Computed values

TaTl2KS4 [Pmn21] by r2SCAN+rVV10 => formation energy -0.96 eV/atom
SnTlBr5 [C2/c] by r2SCAN+rVV10 => formation energy -0.78 eV/atom